DFT results

crystal & symmetry & theory & bulk modulus B [GPa] \\
\hline
LaInTe₃ & No. 156 & PBE+D3(BJ) & 31 \\